{"compound": "ZrRhCuIn", "system": "(110)-oriented film, thickness of about 9 Å, with substitution of the outermost Cu by Au", "method": "DFT-HSE06", "computed energy band gap [eV]": 0.00}
{"compound": "MoMnIrSi(110) slab", "space_group": "F-43m, no. 216", "system": "6.3 Å thick", "method": "TM", "remark": "doubtful", "computed energy band gap [eV]": 0.00}
{"compound": "Fe3Co2Ni5", "space_group": "P2/m, no. 10", "method": "PBEsol+DMFT", "computed energy band gap [eV]": 0.00}
{"compound": "TiTa2WN4(11-20) slab", "space_group": "P3m1, no. 156", "system": "7.2 Å thick", "method": "DFT-HSE06", "computed energy band gap [eV]": 0.00}
{"compound": "ordered GeSe0.75Te0.25", "space_group": "P21/m, no. 11", "method": "r2SCAN+rVV10", "remark": "doubtful: two programs disagree under rev-vdW-DF2", "computed energy band gap [eV]": 0.83}
{"compound": "Cd3S2Te(010) slab", "space_group": "Imm2, no. 44", "system": "12.8 Å thick", "method": "DFT-HSE06", "computed energy band gap [eV]": 1.74}
{"compound": "CrGe(10-10) slab", "space_group": "P6/mmm, no. 191", "system": "18.6 Å thick", "method": "DFT-HSE06", "computed energy band gap [eV]": 0.00}
{"compound": "CrPd8", "space_group": "I4/mmm, no. 139", "method": "DFT-PBEsol", "computed energy band gap [eV]": 0.00}
{"compound": "BaCu2Si", "space_group": "P63/mmc", "system": "(10-10) surface, 7.2 Å film", "method": "DFT-HSE06", "computed energy band gap [eV]": 0.00}
{"compound": "TlSeO2F", "space_group": "P21/m", "method": "DD-PBE0", "computed energy band gap [eV]": 5.75}
{"compound": "La5CS4(110) slab", "space_group": "I4/m, no. 87", "system": "12.9 Å thick", "method": "optB88-vdW", "computed energy band gap [eV]": 0.00}
{"compound": "CaAg2GeS4", "space_group": "I222, no. 23", "method": "sX-LDA", "computed energy band gap [eV]": 1.09}
{"compound": "Sc2RuCo(110) slab", "space_group": "P4/mmm, no. 123", "system": "8.8 Å thick", "method": "DFT-HSE06", "computed energy band gap [eV]": 0.00}
{"compound": "CsLiCdO2(010) slab", "space_group": "P-1, no. 2", "system": "22.5 Å thick", "method": "HSEsol", "computed energy band gap [eV]": 2.63}
{"compound": "orthorhombic perovskite ScCrO3(001) slab", "system": "7.5 Å thick", "method": "DFT-r2SCAN", "remark": "not the ground state", "computed energy band gap [eV]": 1.43}
{"compound": "CaPd2InGa", "space_group": "P4/nmm", "system": "(100) surface, 4.3 Å film", "method": "HSEsol", "computed energy band gap [eV]": 0.00}
{"compound": "Y4SeS4", "space_group": "P-1", "method": "DFT-PBEsol", "computed energy band gap [eV]": 0.00}
{"compound": "Au2Al", "system": "(001) film, about 11 Å thick, with Cu for the outermost Au", "method": "DFT-HSE06", "computed energy band gap [eV]": 0.00}
{"compound": "ordered PdSe0.5S1.5(100) slab", "space_group": "P21, no. 4", "system": "11.5 Å thick", "method": "r2SCAN+rVV10", "computed energy band gap [eV]": 0.30}
{"compound": "RhAsP(001) slab", "space_group": "P21/c, no. 14", "system": "11.0 Å thick", "method": "HSEsol", "computed energy band gap [eV]": 0.00}
{"compound": "Ag2NiGaF8(010) slab", "space_group": "Cmmm, no. 65", "system": "3.7 Å thick", "method": "r2SCAN+rVV10", "computed energy band gap [eV]": 0.00}
{"compound": "Nb3Ge2(100) slab", "space_group": "P4/mbm, no. 127", "system": "13.6 Å thick", "method": "DFT-HSE06", "computed energy band gap [eV]": 0.00}
{"compound": "TiSnPt2Se8", "space_group": "Cm", "system": "sheet, 1 layer", "method": "HSE06+D3", "computed energy band gap [eV]": 1.27}
{"compound": "Al2Ga3Sb3Se3", "space_group": "Pmm2, no. 25", "method": "HSE12s", "computed energy band gap [eV]": 0.88}
{"compound": "ordered AlP0.4As0.4Sb0.2(010) slab", "space_group": "Cm, no. 8", "system": "6.0 Å thick", "method": "HSE12s", "computed energy band gap [eV]": 0.84}
{"compound": "Ti5Ni7(10-10) slab", "space_group": "P-3m1, no. 164", "system": "4.1 Å thick", "method": "DFT-PBEsol", "computed energy band gap [eV]": 0.00}
{"compound": "ordered Rb0.5K0.5AgTe(11-20) slab", "space_group": "P-3m1, no. 164", "system": "11.8 Å thick", "method": "HSE12s", "computed energy band gap [eV]": 2.05}
{"compound": "Na2SnI2Cl2", "space_group": "Cmmm, no. 65", "method": "DFT (LDA)", "computed energy band gap [eV]": 1.69}
{"compound": "AcSbOSe2", "space_group": "P4/nmm", "system": "sheet, 1 layer", "method": "r2SCAN+rVV10", "computed energy band gap [eV]": 0.23}
{"compound": "CaIr2RhAl4", "space_group": "R-3m", "method": "DFT-HSE06", "computed energy band gap [eV]": 0.00}
{"compound": "Ca2AlSi", "system": "(010)-oriented film, ≈11-Å-thick layer with the outermost Ca substituted by Sr, indices in the ordered crystal's lattice basis", "method": "HISS", "computed energy band gap [eV]": 0.00}
{"compound": "FeRh2Ge", "space_group": "I4/mmm, no. 139", "method": "DFT-r2SCAN", "computed energy band gap [eV]": 0.00}